Calculated properties

Within PBE, Ga2 Hg1 Sn1 in No. 8 (remark: doubtful) is found to have an average electron speed at the Fermi level of 11.37 10⁵ m/s.

ordered PbZr0.5Ti0.5O3 in No. 160 (ε_biax = +1.6% in the (0001) plane) was studied in LDA, where its cell volume per atom equals 13 Å³ per atom.

ordered Hf0.25Zr0.25Ti0.5O2 in No. 38 was studied in PBEsol, where its cell volume per atom equals 10 Å³ per atom.

Cd4 K1 P3 in No. 166 (ε_biax = +1.5% in the (0001) plane) was studied in PBEsol (remark: without LO-TO splitting), where its highest Γ-point phonon frequency equals 271 cm^-1.

Within HSE06, ordered Sc0.25In0.375Al0.375N in No. 35 ([100]–[001] shear strain: +0.75%) is found to have a calculated Eg of 2.6 eV.

Within PBEsol, Cd2 Hg1 Te6 Zn3 in No. 156 (P3m1-ordered, unlike-pair fraction 30%) is found to have an energy per atom referenced to the P3m1-ordered phase with 20% unlike pairs of 0.192 meV/atom.

Within PBE, ordered Rb0.5K0.5DyS2 in No. 12 is found to have a mean bond length between the Dy site and its 6 nearest neighbours of 2.778 angstrom.

Ni7 Ru1 in No. 229 was studied in LDA, where its magnetic moment equals 0.0 μ_B/atom.

P4 Te3 in No. 166 was studied in rVV10, where its formation energy from the elements equals 0.2 eV/atom.

Within PET-MAD-S 1.6 (machine-learned potential), ordered W0.75Mo0.25Ge0.25Si1.75 in No. 8 is found to have an isotropic shear modulus μ (Hill approximation) of 170.5 GPa, a modulus of elasticity (Hill average) of 396.7 GPa, a Poisson's ratio (Voigt–Reuss–Hill average) of 0.163, an isotropic aggregate VP of 6.721 km/s, a polycrystalline transverse sound velocity of 4.264 km/s and a Debye temperature (elastic) of 586.0 K.

Sr2TiPbO6 in Amm2 was studied in MACE-MPA-0 (machine-learned potential), where its formation energy from the elements equals -2.5 eV/atom.

hexagonal close-packed Ba was studied in PBEsol, where its calculated density equals 3.909 g/cm³, its mean nearest-neighbor separation equals 4.348 angstrom, its a equals 4.348 angstrom, its c equals 7.127 angstrom and its minimum pair distance r_min around Ba sites equals 4.348 angstrom. As measured, Ba (Im-3m) has a density of 3.59 g/cm³.

Within LAK, 2H-Ge (ε_biax = +1.2% in the (0001) plane) is found to have a calculated Eg of 0.0 eV.

Within BLYP, ordered Ba0.5Ca0.5Mo0.5W0.5O4 in No. 82 is found to have a cell volume per atom of 16 Å³ per atom.

Within LDA, TiS2 in P-3m1 (+2.4% uniaxial strain along [1-100]) (remark: doubtful) is found to have a mean density of states in a window of roughly ±0.2 eV centred on EF of 0.199 states/eV per atom.

Within PBE+rVV10L, Al3 In1 N6 Sc2 in No. 38 (ε_biax = +1% in the (001) plane) is found to have a calculated minimum vertical band gap of 0.896 eV.

Ta3Nb3Al4 in Amm2 was studied in MACE-MPA-0 (machine-learned potential), where its isotropic shear modulus μ (Hill approximation) equals 97.32 GPa, its modulus of elasticity (Hill average) equals 251.8 GPa, its Poisson's ratio (Voigt–Reuss–Hill average) equals 0.294, its isotropic aggregate VP equals 6.077 km/s, its polycrystalline transverse sound velocity equals 3.283 km/s and its Debye temperature (elastic) equals 423.5 K.

Ba1 O6 Pb1 Ti2 in No. 25 ((010)-plane biaxial strain: +1.6%, cell clamped out of plane) was studied in PBEsol, where its strain energy equals 4.224 meV/atom and its average in-plane normal stress (+ tensile, − compressive) equals 3.619 GPa.

A two-dimensional structure of ordered Sn0.5Ge0.5Sb2Te4 was studied in HSE06 (remark: doubtful), where its electron affinity χ equals 5.0 eV.

Within r2SCAN, neighborite (NaMgF3) is found to have an isotropic shear modulus μ (Hill approximation) of 46.87 GPa, a modulus of elasticity (Hill average) of 117.1 GPa, a Poisson's ratio (Voigt–Reuss–Hill average) of 0.249, an isotropic aggregate VP of 6.713 km/s and a polycrystalline transverse sound velocity of 3.878 km/s. In experiments on it, the shear modulus is 46.7 GPa (perovskite, 298 K, Voigt-Reuss-Hill average).

Within PBE, La3 O6 Ti1 in No. 156 is found to have a calculated density of 6.208 g/cm³, a mean nearest-neighbor separation of 2.297 angstrom, an a of 3.833 angstrom, a c of 11.78 angstrom and a mean bond length between the Ti site and its 4 nearest neighbours of 2.163 angstrom.

Within PBEsol, ordered Mg0.6Zn0.4O in No. 166 (-2% [1-100] uniaxial strain) is found to have an a of 2.956 angstrom, a c of 36.78 angstrom, a calculated density of 5.011 g/cm³, a mean nearest-neighbor separation of 2.084 angstrom, a shortest O–neighbor distance in the first coordination shell of 2.073 angstrom and a d_max from O to its first coordination shell of 2.146 angstrom.

A two-dimensional structure of S2 Sn1 (+4% uniaxial strain along the shortest lattice vector) was studied in r2SCAN+D3(BJ), where its electron affinity χ equals 5.4 eV.

VNbCN in P3m1 (+1.5% biaxial strain in the (0001) plane) was studied in SCAN, where its mean density of states in a window of roughly ±0.2 eV centred on EF equals 0.545 states/eV per atom, its average electron speed at the Fermi level equals 3.505 10⁵ m/s, its strain energy equals 9.173 meV/atom and its average in-plane normal stress (+ tensile, − compressive) equals 9.738 GPa.